We ran DFT-PBE on ZrCSi (Fdd2) (at 1.5 GPa) (remark: doubtful) and found that its lattice parameter a is 5.864 Å, its unit cell dimension b is 6.984 Å, its c-axis length is 8.332 Å and its mean bond length between the Zr site and its 3 nearest neighbours is 2.252 Å. When gallium nitride (GaN) ((0001) plane strained biaxially by +1%) is calculated with PBE+D3(BJ), the theoretical minimum vertical band gap is 1.868 eV. Measurements on unstrained GaN (wurtzite, P63mc) find a band gap of 3.39 eV (298 K). We ran PET-OMAD-S (machine-learned potential) on InGaAsSb (R3m) and found that its atomic volume is 28.6 Å³ per atom. When B₇N₄P₃ (R3m) ((0001) plane strained biaxially by -1.5%) is calculated with PET-MAD-S 1.6 (machine-learned potential), the atomic volume is 8.1 Å³ per atom. When AlPSe4 (I222) is calculated with r²SCAN+D3(BJ), the atomic volume is 27.9 Å³ per atom. We ran DFT-PBE on hieratite (potassium hexafluorosilicate) ((001) plane strained biaxially by +1%) and found that its ρ is 2.545 g/cc, its average distance from each atom to its closest neighbor is 1.992 Å, its smallest first-neighbour distance of silicon is 1.715 Å, its longest Si–neighbour distance in the first coordination sphere is 1.719 Å and its ε⊥ (normal to the (001) plane) is -0.837 %. Experimentally, unstrained K2SiF6 (hieratite, Fm-3m) has a density of 2.665 g/cm³ (synthetic). When Sr₂H₂ClBr (P4mm) is calculated with rev-vdW-DF2, the heat of formation is -1.66 eV atom⁻¹. We ran PET-MAD-S 1.6+D3(BJ) (machine-learned potential) on In3SbS2Se4 (Cm) (+1% uniaxial strain along [100]) and found that its atomic volume is 25.5 Å³ per atom.